Computed values

amorphous SiO<sub>2</sub> with a surface F coverage of 4.1 nm⁻², etch step (*O)SiF3 + HCl(g) → *OH + SiClF3(g) (HCl breaking the last Si-O back bond; once the site has reacted with 1 HF), initial d(Si-F) = 1.56, 1.57, 1.57 Å and d(Si-O) = 1.61 Å at the reacting Si, 1.61 Å bond broken, cell area 1.45 nm²; HSE06-D3(BJ)//r²SCAN+rVV10 with a CCSD(T) cluster correction (remark: r2SCAN+rVV10 missed its lab check on barriers; one patch of a glass that a learned potential made; one site of one small amorphous model; the surface is metastable, as it has a lower form); intrinsic activation barrier (referenced to the adsorbed reactants) 1.58 eV; transition-state energy relative to the separated reactants 1.42 eV; reverse barrier from the adsorbed products 1.41 eV
Si(100)-(2×1), with one H on each dimer atom, etch step (*Si)2(*SiH)Si(OH) + H2O(g) → (*Si)(*SiH)Si(OH)2 + *SiH (H2O breaking the Si-Si back bond), 1.18 nm² cell; HSE06-D3(BJ)//r²SCAN+rVV10 with a ωB97M-V cluster correction (remark: r2SCAN+rVV10 missed its lab check on barriers); intrinsic activation barrier (referenced to the adsorbed reactants) 1.63 eV; transition-state energy relative to the separated reactants 1.18 eV; backward activation energy E<sub>a</sub>,b 1.57 eV